Computed values

PET-OMAD-S (machine-learned potential) gives Mg3ZnSe2Te2 in Pmm2 a bulk modulus of 42 GPa.
PBEsol gives Zr4AuIn3 in P4/mmm a bulk modulus of 111 GPa.
PBEsol gives CsNa2P in No. 166 (using the CsNa2As cell parameters) a bulk modulus of 11 GPa.
vdW-DF2 predicts that Mg6S5Se in C2/m has a bulk modulus of 66 GPa.
PBEsol gives Ga5P2AsSb2 in Imm2 a bulk modulus of 66 GPa.
PET-OMAD-S (machine-learned potential) predicts that MoRh2Al5 in Cm has a bulk modulus of 154 GPa.
PBEsol predicts that Fe6BSi2 in P-62m has a bulk modulus of 217 GPa.
PBEsol predicts that LiLa2AgO2S2 in No. 115 has a bulk modulus of 77 GPa.
PBEsol predicts that ScAu2Zn in No. 225 has a bulk modulus of 127 GPa.
SG4 predicts that BaLa2SnO6 in No. 148 has a bulk modulus of 88 GPa.
PET-OMAD-S (machine-learned potential) gives RbLaS2 in No. 166 a bulk modulus of 33 GPa.
PET-OMat-S (machine-learned potential) gives Sc6AlN7 in I4/mmm a bulk modulus of 196 GPa.
PET-OMat-S (machine-learned potential) predicts that TaMnGaC in No. 187 has a bulk modulus of 159 GPa.
PET-OMat-S (machine-learned potential) predicts that WVSiGe3 in No. 5 has a bulk modulus of 156 GPa.
LDA gives antiperovskite Ba3SnO a bulk modulus of 45 GPa.
HISS gives MgLa3O in No. 47 a bulk modulus of 48 GPa.
MACE-MPA-0 (machine-learned potential) predicts that MgGeSbAs in P1 has a bulk modulus of 39 GPa.
PBEsol gives Pt5AlGe in No. 123 (using the Pt5InGe cell parameters) a bulk modulus of 174 GPa.
PBEsol predicts that CoNi2Al3 in No. 164 has a bulk modulus of 179 GPa.
Stillinger-Weber (force field) predicts that HgZn2Te3 in No. 9 has a bulk modulus of 49 GPa.
PET-OMat-S (machine-learned potential) gives SrFeRhAs2 in No. 22 (F222 configuration) a bulk modulus of 70 GPa.
PBEsol predicts that Hf2OsIn in No. 123 has a bulk modulus of 135 GPa.
PET-OMat-S (machine-learned potential) gives HfIr in No. 123 (using the NbIr cell parameters) a bulk modulus of 275 GPa.
SevenNet-l3i5 (machine-learned potential) predicts that WNiAl in Cmmm (remark: doubtful: it relaxed to a cell whose proportions differ from the given one's by over 8%) has a bulk modulus of 188 GPa.